compound, space group, theory, static permittivity
Al2GeO4(OH)2, "C2/c, #15", r2SCAN, 7.6